crystal & space group & theory & mixing energy relative to ScInAl2N4 and ScInGa2N4 in the Imma structure [meV atom⁻¹] \\
\hline
ScInAlGaN4 & Imma & DFT-PBEsol & 0.871 \\